[r2SCAN+rVV10] Cr2BiTe6 [No. 162]: net spin moment = 0.5 Bohr magnetons per atom
[LAK] MgV4Co5 [No. 123]: net spin moment = 0.7 Bohr magnetons per atom
[PBEsol] Co2IrNi [No. 123]: net spin moment = 1.0 Bohr magnetons per atom
[vdW-DF-cx] Zr2Co2Au [No. 71]: net spin moment = 0.1 Bohr magnetons per atom
[r2SCAN] BaCu3O4 [No. 65], -2.25% uniaxial strain along [100] (remark: doubtful): net spin moment = 0.1 Bohr magnetons per atom
[HSE06] V9O17 [No. 2], -0.75% biaxial strain in the (001) plane: net spin moment = 0.4 Bohr magnetons per atom
[r2SCAN] PbReF6 [No. 166]: net spin moment = 0.4 Bohr magnetons per atom
[r2SCAN] NpGa6 [No. 123]: net spin moment = 0.0 Bohr magnetons per atom
[r2SCAN] UPdSb2 [P4/nmm], +1% biaxial strain in the (001) plane: net spin moment = 0.0 Bohr magnetons per atom
[MVS] Cs2NaVClF5 [I4mm], spins alternating (101) planes: net spin moment = 0.0 Bohr magnetons per atom
[PBEsol] MnPdNi5 [Imm2]: net spin moment = 1.0 Bohr magnetons per atom
[PBEsol] Cs2MoOCl5 [No. 107]: net spin moment = 0.1 Bohr magnetons per atom
[PBEsol+SOC] CrNbZn4 [No. 216]: net spin moment = 0.2 Bohr magnetons per atom
[MS1] Ni9ZnSn2 [P4/mmm]: net spin moment = 0.2 Bohr magnetons per atom
[PBEsol] UNi2Ge2 [No. 139], +1% biaxial strain in the (100) plane: net spin moment = 0.0 Bohr magnetons per atom
[PBEsol] MnFe3Ni3 [No. 160] (remark: doubtful): net spin moment = 0.8 Bohr magnetons per atom